First-principles data

NH<sub>2</sub>- and NH-covered beta-phase Si<sub>3</sub>N<sub>4</sub>(10-10) (4.5 and 4.5 per nm², respectively), surface N atom (bonded to H and Si, and to W of the adsorbate; level with the adsorbate-free surface's top heavy atom) beside intact adsorbed WF6, at a coverage of 0.76/nm² | r2SCAN+rVV10 (remark: a bond of the surface opens) | r(N-H): 1.02 Å | r(N-Si): 1.75 Å | interatomic distance of the N-W bond (substrate to adsorbate): 1.99 Å
the reaction AlH(CH3)2* → Al(CH3)2* + H* on Al/Ni-terminated NiAl(110) precovered with 2.4 acac per nm², 1.64 nm² cell, acac: acetylacetonate | RPBE//rev-vdW-DF2 | apparent activation barrier, referenced to the gas-phase reactant: -0.34 eV
In-Ga-Zn oxide (amorphous, 3:2:1 metal atomic ratio), Zn atom (neighbours O at 2.01, 2.02, 2.04, 2.15 and 2.22 Å; nearest metal Ga at 2.96 Å; 3.84 Å from the defect) at an O vacancy (charge +2; the missing O was bonded to 1 In and 2 Ga; nearest metals Ga at 1.7 Å, In at 2.3 Å, Ga at 2.9 Å, Ga at 3.0 Å and In at 3.5 Å) | HSE06 ΔSCF on r2SCAN geometries (remark: not checked against measurements; a learned potential made the glass; without the cell's charged background, about 0.2 eV higher per unit of positive charge) | Zn 2p binding energy relative to the average for zinc in the defect-free film: 0.15 eV
reaction SiH<sub>2</sub>Cl<sub>2</sub>* → SiH<sub>2</sub>Cl* + Cl* on Ni-terminated δ-Ni<sub>2</sub>Si(100) (axes b < a < c) precovered with 5.7 CO per nm², A = 1.05 nm² | rev-vdW-DF2 (remark: this method missed its lab check on clean surfaces' barriers; the layer rearranges into a higher form than its reference, and a lower one may exist; the barrier may be too high, as the path starts above the reactants' lowest state; the saddle has no imaginary mode on a rigid slab; the barrier may be too low, as DFT didn't follow the whole path) | reverse E<sub>a</sub> relative to isolated adsorbed products: 1.04 eV